| compound | space group | system | method | magnetic moment magnitude averaged over atoms [Bohr magnetons] | maximum magnitude of the on-site magnetic moment [Bohr magnetons] |
|---|---|---|---|---|---|
| Co | P6$_3$/mmc | random distribution of interstitial nitrogen, 12.0 per 100 host sites, ferromagnetic initial configuration | LDA on PBEsol geometries | 1.13 | 1.68 |